Crystal; System; Theory; Remark; Result
vacuum-separated ZrO₂ (001) slab containing 4 cation planes and constructed from the nonpolar orthorhombic structure (space group Pbcn); indices based on a 5.0 × 5.6 × 5.2 Å unit cell, bare surfaces; LDA on r2SCAN+rVV10 geometries; "not checked against measurements; the Pbcn crystal isn't quite a minimum; the film left that phase as it relaxed, and what it became depends on the search"; "excess energy per surface area (mean of both faces, relative to the crystal) 1.579 J/m²; energy relative to the bulk monoclinic (P21/c) phase 893.9 meV per cation; magnitude of the difference between its faces' vacuum levels 0.00 eV"
substrate-free HfO₂ film with a thickness of 2 cation layers, cut parallel to the (001) plane of the polar Pca21 crystal; polar c axis, 1×2 supercell, 1 O²⁻ added to the positive surface and as many removed from the negative surface per 52 Å² cell, surfaces labeled by the as-cut polarization; r2SCAN+rVV10; "not checked against measurements; the film left that phase as it relaxed, and what it became depends on the search"; "excess energy per surface area (mean of both faces, relative to the crystal) 1.681 J/m²; energy relative to the bulk monoclinic (P21/c) phase 1419.0 meV per cation; vacuum level at the polarization's positive face minus that at its negative face 0.00 eV"
substrate-free Hf₀.₅Zr₀.₅O₂ film with a thickness of 5 cation layers, cut parallel to the (111) plane of the polar Pca21 crystal; polarized along c, alternating planes of hafnium and zirconium, 2 oxygen per 45 Å² of each face exchanged one-to-one for NH; r2SCAN on r2SCAN+rVV10 geometries; "not checked against measurements; includes the effect of the field from its faces' net charge"; "excess energy per surface area (mean of both faces, relative to the crystal and free NH3 and H2O at 0 K) 2.123 J/m²; energy relative to the bulk monoclinic (P21/c) phase and free NH3 and H2O at 0 K 656.1 meV per cation; energy change from the bare film (per O replaced by NH, taking up NH3 and giving off H2O, negative if favorable) 1.005 eV"